BiTeCl (bismuth tellurochloride) (#186) | rVV10 | harmonic mean of the directional hole effective masses: 0.653 m_e
cubic Cs3Sb (Fm-3m), -3% uniaxial strain along [110] | PBEsol (remark: doubtful) | harmonic mean of the directional hole effective masses: 0.668 m_e
ordered Cd0.25Hg0.25Zn0.5Se (#156) | PBEsol (remark: doubtful: the gap is so narrow that the bands may be inverted) | harmonic mean of the directional hole effective masses: 0.093 m_e
GeN4Pb2Zr (#8), under biaxial strain of -1% in the (100) plane | LDA | harmonic mean of the directional hole effective masses: 0.665 m_e | energy relative to the unstrained structure: 1.634 meV atom⁻¹ | mean biaxial stress (tension positive): -1.687 GPa
ordered PtZr0.5Ti0.5S4, free-standing 2D crystal | PBE | harmonic mean of the directional hole effective masses: 0.605 m_e
Mg2SSe (P4/mmm), +1.5% uniaxial strain along [110], other dimensions held | r2SCAN | harmonic mean of the directional hole effective masses: 0.458 m_e | energy relative to the unstrained structure: 1.660 meV atom⁻¹ | uniaxial stress (tension positive): 1.887 GPa
Al4GaInN6 (#8), under biaxial strain of -1.6% in the (100) plane | PBEsol (remark: doubtful) | harmonic mean of the directional hole effective masses: 0.899 m_e
GeMgO6Si2 (#146) | PBE | harmonic mean of the directional hole effective masses: 1.706 m_e
chalcopyrite silver aluminum telluride, under biaxial strain of -0.8% in the (001) plane | r2SCAN | harmonic mean of the directional hole effective masses: 0.319 m_e
ordered Ba0.5Ca0.5Hf0.5Zr0.5O3 (#82), under biaxial strain of +0.5% in the (100) plane | PBEsol | harmonic mean of the directional hole effective masses: 1.264 m_e | energy relative to the unstrained structure: 0.591 meV atom⁻¹ | mean biaxial stress (tension positive): 1.651 GPa
Sc3InAl2N6 (Cm), +1.5% biaxial strain in the (001) plane, other dimensions held | PBEsol (remark: doubtful) | harmonic mean of the directional hole effective masses: 0.615 m_e
AlAs6B5 (#38) | LDA | harmonic mean of the directional hole effective masses: 0.465 m_e
As2Ga3P (#156), -2% uniaxial strain parallel to [1-100] | PBEsol | harmonic mean of the directional hole effective masses: 0.142 m_e | energy relative to the unstrained structure: 3.500 meV atom⁻¹ | uniaxial stress (tension positive): -2.472 GPa
ordered As2Se1.5S1.5, free-standing 2D crystal | PBEsol | harmonic mean of the directional hole effective masses: 0.500 m_e
SSb2Te2, free-standing 2D crystal | PBE | harmonic mean of the directional hole effective masses: 0.337 m_e
ScInAlN3 (Imm2) | r2SCAN | harmonic mean of the directional hole effective masses: 0.556 m_e
NaS2Yb (#166), at the lattice parameters of NaYbSe2 | r2SCAN (remark: 4f levels left out) | harmonic mean of the directional hole effective masses: 0.575 m_e
ordered CuIn0.25Ga0.75O2 (#164), under biaxial strain of +2% in the (10-10) plane | PBEsol (remark: doubtful) | harmonic mean of the directional hole effective masses: 1.806 m_e
ordered CaW0.5Mo0.5O4 (#5), under biaxial strain of +1% in the (010) plane | PBE | harmonic mean of the directional hole effective masses: 3.640 m_e | energy relative to the unstrained structure: 1.011 meV atom⁻¹ | mean biaxial stress (tension positive): 1.244 GPa
GeHfN4Pb2 (#8), +2% uniaxial strain parallel to [100] | PBE | harmonic mean of the directional hole effective masses: 0.867 m_e | energy relative to the unstrained structure: 2.541 meV atom⁻¹ | uniaxial stress (tension positive): 2.533 GPa
InGaAlN3 (Cmc21), at 10 GPa | PBEsol (remark: doubtful) | harmonic mean of the directional hole effective masses: 0.589 m_e
TiO2 (titanium dioxide) (#227) | PBE (remark: doubtful) | harmonic mean of the directional hole effective masses: 1.312 m_e [observed: TiO2 (anatase, I41/amd): hole mass 0.8 m_e (298 K)]
rock-salt AgBr (Fm-3m), +1% biaxial strain in the (111) plane | GFN1-xTB (tight binding) (remark: doubtful) | harmonic mean of the directional hole effective masses: 0.703 m_e [observed: unstrained AgBr (Fm-3m): hole mass 0.79 m_e (single crystal, polaron mass; one of two values from band anisotropy, cyclotron resonance)]
rock-salt sodium iodide, under biaxial strain of +0.5% in the (111) plane | TPSS | harmonic mean of the directional hole effective masses: 0.823 m_e | energy relative to the unstrained structure: 0.039 meV atom⁻¹ | mean biaxial stress (tension positive): 0.135 GPa